First-principles data

VTi3O8 (#65), biaxially strained by -1.2% in the (001) plane
functional: TPSS
net magnetic moment: 0.1 μB per atom

ZrFe2SrO6 (#123), 6 GPa
functional: DFT (r2SCAN)
remark: doubtful: the run may have ended in a false, metastable or unconverged electronic or spin state
net magnetic moment: 0.4 μB per atom

TlEuSSe (#160)
functional: DFT-PBE
net magnetic moment: 1.5 μB per atom

Ni5CoO6 (#164), (0001) biaxial strain, ε_∥ = +2.4%, ε_⊥ = 0
functional: AM05
net magnetic moment: 0.1 μB per atom

InNi2La2 (#55)
functional: DFT-PBE
net magnetic moment: 0.0 μB per atom

Eu2Mn5Al12 (R-3m)
functional: PBE+U
net magnetic moment: 0.2 μB per atom

MnCoPtNi (Pmmm), -1.5% biaxial strain in the (001) plane
functional: DFT-PBEsol
net magnetic moment: 1.1 μB per atom

Fe2SbO5 (#141)
functional: DFT-PBEsol
net magnetic moment: 0.0 μB per atom

C14 Fe2Zr, 4.5 GPa
functional: DFT (r2SCAN)
net magnetic moment: 1.2 μB per atom
experimental value: Fe2Zr (C15, Fd-3m) at ambient pressure: saturation moment per atom = 1.07 μB (4.2 K)

Co4Al3Si (R3)
functional: DFT (r2SCAN)
net magnetic moment: 0.3 μB per atom

CoCeO3 (#167)
functional: DFT-PBEsol
net magnetic moment: 0.2 μB per atom

B20 MnSi (#198), biaxially strained by +1% in the (111) plane
functional: DFT (LDA)
net magnetic moment: 0.5 μB per atom
experimental value: unstrained MnSi (B20, P213): saturation moment per atom = 0.2 μB (spontaneous moment per Mn; helimagnetic in zero field)